First-principles data

K2Al2SeS3 (space group P1) by PBEsol -> electron effective mass 0.35 mₑ